Simulation summary

- Pd2AsTe, (11-20) film, about 8 Å thick, with S for the outermost Te: r2SCAN (remark: doubtful) DOS near E_F (about ±0.2 eV) 0.421 states/eV per atom
- Mn₃B₂ in P4/mbm, No. 127: HSE06 DOS near E_F (about ±0.2 eV) 0.430 states/eV per atom, spin polarization ratio near the Fermi energy -6.46 %, maximum local spin moment 2.740 μ_B
- V₂RhGa in I4/mmm, No. 139, (100) slab, 6.2 Å thin film: HSE06 DOS near E_F (about ±0.2 eV) 0.590 states/eV per atom
- Ca₃Ni₂Ga₄ in C2/m, No. 12, (010) slab, 4.3 Å thin film: PBEsol DOS near E_F (about ±0.2 eV) 0.565 states/eV per atom
- YNbSi in I4/mmm, No. 139, (100) slab, 3.9 Å thin film: vdW-DF2 DOS near E_F (about ±0.2 eV) 1.304 states/eV per atom
- Zr₂Co₂Sn, (100) slab, ≈11-Å-thick layer with the outermost Co substituted by Ir, indices in the ordered crystal's lattice basis: HSE06 DOS near E_F (about ±0.2 eV) 0.492 states/eV per atom
- RhCo₃ in P4/mmm, No. 123, (110) slab, 5.4 Å thin film: LDA DOS near E_F (about ±0.2 eV) 1.758 states/eV per atom, spin polarization ratio near the Fermi energy -47.02 %, maximum local spin moment 1.781 μ_B
- AuBi, (110) slab, thickness ~10 Å, Cu replacing the outermost Au atoms: r2SCAN (remark: doubtful) DOS near E_F (about ±0.2 eV) 0.580 states/eV per atom
- Co₃Al in Fm3̄m, No. 225, (110) slab, 4.0 Å thin film: HSE06 (remark: doubtful: the cells may be in different spin or electronic states, so their differences needn't come from the stated change) DOS near E_F (about ±0.2 eV) 0.344 states/eV per atom, spin polarization ratio near the Fermi energy 1.33 %, maximum local spin moment 2.166 μ_B
- TaNi₅ in C2/m, No. 12: PBEsol DOS near E_F (about ±0.2 eV) 0.802 states/eV per atom, Hill-averaged shear modulus G_H 96.09 GPa, isotropic Young's modulus in the Voigt–Reuss–Hill (VRH) scheme 254.2 GPa, ν_H 0.323, polycrystalline longitudinal sound velocity 5.645 km s⁻¹, aggregate shear-wave velocity V_S 2.888 km s⁻¹
- Hf₆In₂N in P3̄m1, No. 164, (0001) slab, 20.4 Å thin film: vdW-DF3-opt2 DOS near E_F (about ±0.2 eV) 1.132 states/eV per atom
- LaZr2Ir2 in I4/mmm, (100) surface, 6.8 Å film: optB88-vdW DOS near E_F (about ±0.2 eV) 1.204 states/eV per atom